rev-vdW-DF2//r²SCAN+rVV10 gives the etch step (*GeH)(*Si)2Si(OH) + HF(g) + HF(g) → (*GeH)(*Si)2SiF + HF(g) + H2O(g) (HF replacing OH, with a second HF as the proton's relay) on dimer-reconstructed (100) face of Si0.5Ge0.5 with OH bound to each dimer's silicon atom and H to its germanium partner, alternating sides along the row (initial d(Si–O) = 1.66 Å, d(Si–Si) = 2.35 and 2.36 Å, d(Si–Ge) = 2.47 Å at the reacting Si, 1.66 Å bond cleaved, 1.22 nm² supercell) (remark: not checked against measurements; one random arrangement of the alloy) a co-adsorption energy of both molecules before reaction (negative if bound) of -1.39 eV, a reaction energy (from the separated reactants to the separated products) of -0.38 eV, a reaction energy (from the separated reactants to the adsorbed products, before desorption) of -1.14 eV and a desorption energy of both gaseous products of 0.77 eV.
HSE06-D3(BJ)//r²SCAN+rVV10 with a CCSD(T) cluster correction predicts that the etch step (*O)SiF3 + HF(g) + H2O(g) → *OH + H2O(g) + SiF4(g) (HF breaking the last Si-O back bond, with H2O as the proton's relay; once the site has reacted with 2 HF) on a-SiO2 surface at a coverage of 4.1 F nm⁻² (scission of the 1.60 Å bond at the Si with starting bonds Si-F 1.56, 1.57, 1.57 Å and Si-O 1.60 Å, in-plane cell area 1.45 nm²) (remark: not checked against measurements; one patch of a glass that a learned potential made; one site of one small amorphous model; the surface is metastable, as it has a lower form) has a co-adsorption energy of both molecules before reaction (negative if bound) of -0.99 eV, a reaction energy (from the separated reactants to the separated products) of 0.03 eV, a reaction energy (from the separated reactants to the adsorbed products, before desorption) of -0.79 eV and a desorption energy of both gaseous products of 0.82 eV.
HSE06-D3(BJ)//r²SCAN+rVV10 with a CCSD(T) cluster correction predicts that the etch step (*N)2(*NH)Si(OH) + H2O(g) + H2O(g) → (*N)2Si(OH)2···*NH2 + H2O(g) (H2O adding across the Si-N back bond (to *NH), with a second H2O as the proton's relay) on β-Si3N4(0001) (OH: 6.0 nm⁻², NH: 6.0 nm⁻²) (lateral cell size: 1.50 nm²) (remark: not checked against measurements; the surface is metastable, as it has a lower form) has a co-adsorption energy of both molecules before reaction (negative if bound) of -1.12 eV, a reaction energy (from the separated reactants to the separated products) of 1.12 eV, a reaction energy (from the separated reactants to the adsorbed products, before desorption) of 0.61 eV and a desorption energy of the gaseous product of 0.51 eV.
HSE06-D3(BJ)//r²SCAN+rVV10 predicts that the etch step *In + *OH + HF(g) + HF(g) → *In-F + HF(g) + H2O(g) (HF turning OH into H2O, with a second HF as the proton's relay) on bixbyite In2O3(111) hydroxylated with 3.4 bridging OH nm⁻² (lateral cell size: 1.78 nm²) (remark: not checked against measurements) has a co-adsorption energy of both molecules before reaction (negative if bound) of -1.08 eV, a reaction energy (from the separated reactants to the separated products) of -0.38 eV and a reaction energy (from the separated reactants to the adsorbed products, before desorption) of -2.26 eV.
HSE06-D3(BJ)//r²SCAN+rVV10 gives the etch step *Ga + *AsH + HF(g) + H2O(g) → *Ga-F + *AsH-H + H2O(g) (HF splitting its H-F bond over Ga and AsH, with H2O as the proton's relay) on GaAs(110), with one OH on each top Ga and one H on each top As (1.35 nm² cell) (remark: not checked against measurements; the surface is metastable, as it has a lower form) a co-adsorption energy of both molecules before reaction (negative if bound) of -1.30 eV and a reaction energy (from the separated reactants to the separated products) of 0.11 eV.
RPBE//r²SCAN+rVV10 predicts that the etch step *Mg + *OH + HF(g) + NH3(g) → *Mg-F + H2O(g) + NH3(g) (HF turning OH into H2O, with NH3 as the proton's relay) on MgO(111) with a hydroxylated surface of 13.1 bridging OH/nm² (lateral cell size: 0.91 nm²) (remark: not checked against measurements) has a co-adsorption energy of both molecules before reaction (negative if bound) of -0.55 eV and a reaction energy (from the separated reactants to the separated products, at the best site found) of -1.05 eV.
ωB97M-V//r²SCAN+rVV10 gives the etch step (*Si)Si(OH)3 + H2O(g) + H2O(g) → *SiH + H2O(g) + Si(OH)4(g) (H2O breaking the last Si-Si back bond, with a second H2O as the proton's relay; once the site has reacted with 2 H2O) on Si(100)-(2×1) surface with every surface dimer terminated by one H per atom (in-plane supercell area: 1.18 nm2) (remark: not checked against measurements) a co-adsorption energy of both molecules before reaction (negative if bound) of -0.95 eV, a reaction energy (from the separated reactants to the separated products) of -1.09 eV, a reaction energy (from the separated reactants to the adsorbed products, before desorption) of -1.88 eV and a desorption energy of both gaseous products of 0.78 eV.
ωB97M-V//r²SCAN+rVV10 gives the etch step *Ga + *NH2 + HCl(g) + H2O(g) → *Ga-Cl + H2O(g) + NH3(g) (HCl turning NH2 into NH3, with H2O as the proton's relay) on GaN(0001) with 75% of the surface Ga atoms terminated by NH2 and 25% by NH3 (in-plane supercell area: 1.05 nm2) (remark: not checked against measurements; the polar slab has an unscreened field) a co-adsorption energy of both molecules before reaction (negative if bound) of -0.75 eV, a reaction energy (from the separated reactants to the separated products) of -1.34 eV, a reaction energy (from the separated reactants to the adsorbed products, before desorption) of -1.82 eV and a desorption energy of both gaseous products of 0.48 eV.